First-principles data

## CaF2 [#62]
r2SCAN+rVV10 results
calculated minimum direct band gap: 8.76 eV
experiment: CaF2 (fluorite, Fm-3m): smallest direct gap 11.7 eV (single crystal, Γ15-Γ1 interband transition, above exciton peak, reflection spectra)

## Tl2SnGeI6 [#146]
optB86b-vdW results
calculated VBM–CBM gap: 1.00 eV